- Cu4Ni in I4/m, tetragonal, -1.2% biaxial strain parallel to (001): r²SCAN (remark: without LO-TO splitting) highest Γ-point phonon frequency 253 cm^-1
- In7As2Sb5 in R3m, rhombohedral, [11-20] axis strained uniaxially by -1.5%: PBEsol strain-induced change in total energy 1.184 meV/atom, σ (uniaxial, tension positive) -0.772 GPa
- MgBeSi2P4 in I-4: PET-OMAD-S (machine-learned potential) G_VRH 43.62 GPa, polycrystalline Young's modulus (Hill) 111.6 GPa, second-order elastic constant C11 124.1 GPa, second-order elastic constant C12 63.00 GPa, second-order elastic constant C13 64.68 GPa, second-order elastic constant C33 126.1 GPa
- Mo2YLaN6 in Pm, monoclinic, uniaxial strain ∥ [001]: +2.4%, transverse dimensions constant: r²SCAN mean nearest-neighbor separation 1.969 Å, shortest Y–X distance (X in the first shell) 2.371 Å, longest Y–X distance (X = first-shell neighbor) 2.464 Å
- GaCdPdBa in R3m, rhombohedral, [0001] axis strained uniaxially by -1%: r2SCAN+SOC volume per atom 26 Å^3/atom
- Ga6PtRhLa2 in Amm2, orthorhombic: r²SCAN DOS within ~0.4 eV of EF 0.491 states/eV per atom, G_VRH 35.34 GPa, polycrystalline Young's modulus (Hill) 94.29 GPa, largest normal-mode wavenumber at the simulation cell's Brillouin-zone center 244.4 cm^-1, ΔH_mix relative to LaPtGa3 (I4mm) and LaRhGa3 (I4mm) 2.108 meV/atom, Poisson's ratio (Voigt–Reuss–Hill average) 0.334
- IrPt in Pmmn, orthorhombic: vdW-DF-cx volume per atom 15 Å^3/atom
- Ag4CaBaS4 in C2/m, monoclinic: SevenNet-l3i5 (machine-learned potential) volume per atom 23 Å^3/atom
- AlGa3P2As2 in Cm, monoclinic: GW (G₀W₀@HSE06) calculated band gap 2.2 eV
- VPbO2H in P4/mmm, tetragonal: SOGGA (remark: not the ground state; doubtful) second-order elastic constant C44 55.18 GPa, Poisson's ratio (Voigt–Reuss–Hill average) 0.283, polycrystalline longitudinal sound velocity 4.968 km/s, transverse acoustic velocity vT in polycrystalline form 2.734 km/s, Debye temperature from elastic constants 405.2 K
- SnRuZr in P-62m, hexagonal, fixed ZrRuAl cell: PBEsol net spin moment 0.0 Bohr magnetons per atom
- NaKCsAs in P-3m1, trigonal: PBEsol formation energy per atom -0.4 eV/atom